Computed values

crystal	symmetry	case	functional	remark	result
rhombohedral ordered Al0.75In0.25As0.25Sb0.75	R3m	-	PBEsol	-	hole effective mass (harmonic mean over directions) 0.151 mₑ; Voigt–Reuss–Hill shear modulus 27.95 GPa; aggregate Young's modulus Y (VRH) 71.57 GPa; highest zone-center phonon frequency of the computed cell 329.9 1/cm; mixing energy relative to Al4AsSb3 and In4AsSb3 in the P-43m structure 6.070 meV per atom
AsP2N5	Cm	-	optB88-vdW	-	hole effective mass (harmonic mean over directions) 1.171 mₑ
TiBrCl	P4/nmm	-	LDA	doubtful: the gap is so narrow that the bands may be inverted	hole effective mass (harmonic mean over directions) 1.538 mₑ
Ba2SrTiMoO8	R3m	-	PBEsol	doubtful	hole effective mass (harmonic mean over directions) 1.545 mₑ
monoclinic ordered InSe0.75S0.25	Cm	-	r²SCAN+D3(BJ)	-	hole effective mass (harmonic mean over directions) 0.257 mₑ
LaY3Zr4O14	R-3m	-	PBE	doubtful	hole effective mass (harmonic mean over directions) 0.925 mₑ
trigonal ZnSiN2	P3m1	-	r²SCAN+D3(BJ)	-	hole effective mass (harmonic mean over directions) 0.758 mₑ
monoclinic InGa2Al3N6	Cm	-	LDA	doubtful	hole effective mass (harmonic mean over directions) 0.685 mₑ
SiGeS2Se2	P1	-	PBEsol	doubtful	hole effective mass (harmonic mean over directions) 0.470 mₑ
orthorhombic TiSiO4	Pmc21	-	r2SCAN	doubtful	hole effective mass (harmonic mean over directions) 1.716 mₑ
monoclinic ordered CdAs1.5P0.5	C2	-	PBEsol	doubtful	hole effective mass (harmonic mean over directions) 0.182 mₑ
monoclinic ordered W0.5Mo0.5Se2	C2/m	-	rev-vdW-DF2	-	hole effective mass (harmonic mean over directions) 0.969 mₑ
monoclinic ordered LiAlSe0.5S1.5	Pm	-	PBE	doubtful	hole effective mass (harmonic mean over directions) 0.916 mₑ
triclinic ordered YTa0.5Nb0.5O4	P1	-	PBEsol	-	hole effective mass (harmonic mean over directions) 1.835 mₑ; Voigt–Reuss–Hill shear modulus 83.25 GPa; aggregate Young's modulus Y (VRH) 212.2 GPa; highest zone-center phonon frequency of the computed cell 768.5 1/cm; mixing energy relative to YNbO4 and YTaO4 in the P21 structure 0.365 meV per atom
rhombohedral Sb2Se2Te	R-3m	-	WC	-	hole effective mass (harmonic mean over directions) 0.239 mₑ
SnSSe	P3m1	sheet, 5 layers	r²SCAN+D3(BJ)	-	hole effective mass (harmonic mean over directions) 0.471 mₑ
Li2TaNbO6	C2	-	PBEsol	doubtful	hole effective mass (harmonic mean over directions) 1.488 mₑ
Sb2S3	-	sheet	PBE	doubtful	hole effective mass (harmonic mean over directions) 2.201 mₑ
SiC3	Fmm2	-	LDA	-	hole effective mass (harmonic mean over directions) 0.495 mₑ; highest zone-center phonon frequency of the computed cell 1109 1/cm; enthalpy of mixing ΔH_mix with respect to pure I4/mmm silicon and I4/mmm carbon 297.5 meV per atom
rhombohedral NaLiZrMoO6	R3	-	PBEsol	doubtful	hole effective mass (harmonic mean over directions) 3.185 mₑ
trigonal Na6SO5	P3	-	r2SCAN	doubtful	hole effective mass (harmonic mean over directions) 2.599 mₑ
Y2Sc2AlInN6	Cm	-	vdW-DF-C09	-	hole effective mass (harmonic mean over directions) 0.477 mₑ
trigonal ordered SnSe0.5S1.5	P-3m1	two-dimensional crystal, 2L	LDA	-	hole effective mass (harmonic mean over directions) 0.457 mₑ
Cs3KNa4Se4	P-43m	-	RPBE	-	hole effective mass (harmonic mean over directions) 1.923 mₑ